Task: estimate the ωB97X-D3(BJ) result for the gas-phase abstraction Si(CH3)3(N(CH3)2) + Cl → Si(CH3)3(N(CH2)(CH3)) + HCl.
Answer: length of the new chlorine–hydrogen bond in the second reaction product 1.28 Å, BO_Mayer(Cl–H) of the new bond in product 2 0.99 and Hirshfeld partial charge q(Cl) in the second product -0.13 e